{"compound": "InGaAs2", "space_group": "R3", "system": "neutral As vacancy (site 1 of 4), 32-atom cell", "method": "HSE03", "calculated max. energy gap near EF [eV]": 0.436, "calculated energy separation between the highest filled and lowest empty states [eV]": 0.000, "observed": "Ga0.5In0.5As (alloy): band gap 0.8 eV (polycrystal, 100 K, direct, n = 5e16 to 2.5e18 cm-3, photoconductivity)"}
{"compound": "Sr2HfTe4", "space_group": "Pbam", "method": "HSE", "volume [Å³ per atom]": 35}
{"compound": "TiTa5 (100) surface", "space_group": "P21/m", "system": "10.7 Å film", "method": "r²SCAN+D3(BJ)", "γ_surf [J m⁻²]": 3.3}
{"compound": "KAuTe2 (100) surface", "space_group": "P4/mbm", "system": "4.0 Å film", "method": "DFT-LDA", "CBM depth below vacuum [eV]": 4.3}
{"compound": "Pd8CuSi2", "space_group": "Immm", "system": "(001) surface, 17.1 Å film", "method": "GGA-PBEsol", "average DOS within approximately ±0.2 eV of the Fermi level [states/eV per atom]": 0.477}
{"compound": "strontium pyrovanadate (Sr2V2O7)", "space_group": "C2/m", "system": "substitutional niobium on the vanadium site (Nb(V)), 1 in 6", "method": "r²SCAN", "remark": "doubtful: two programs disagree under PBEsol", "substitutional energy [eV]": -0.5}
{"compound": "LiScAuAl", "space_group": "F-43m", "system": "substitutional ytterbium on the scandium site (Yb(Sc)), 1 in 8", "method": "PET-OMat-S (machine-learned potential)", "substitutional energy [eV]": 0.1}
{"compound": "Ba2Ag4BiAs3", "space_group": "P-4m2", "system": "neutral silver vacancy (V(Ag)) (site 1 of 3), 30-atom cell", "method": "HSE", "average DOS within approximately ±0.4 eV of the Fermi level [states/eV per atom]": 0.292}
{"compound": "Mg2Ga2S5", "space_group": "C2/m", "method": "r²SCAN+D3(BJ)", "volume [Å³ per atom]": 20}
{"compound": "niobium gallium carbide MAX phase", "system": "substitutional silicon on the gallium site (Si(Ga)), 1 in 8", "method": "r²SCAN", "length of lattice vector a [Å]": 3.143, "c-axis lattice parameter [Å]": 13.45, "average distance from the dopant site to its 12 nearest neighbors [Å]": 2.957, "relative change in mean atomic volume [%]": -0.518}
{"compound": "Ba2Cu2O3", "space_group": "P-1", "method": "optB88-vdW", "calculated band gap [eV]": 1.8}
{"compound": "Ta5VMo4 (110) surface", "space_group": "P4/mmm", "system": "9.0 Å film", "method": "WC", "remark": "doubtful: it includes the strain energy of another functional's geometry", "γ_surf [J m⁻²]": 3.0}